| formula | case | theory | E_vac − E_CBM [eV] |
|---|---|---|---|
| tetragonal perovskite SrHfO3(100) slab | 5.7 Å film | PBEsol | 1.62 |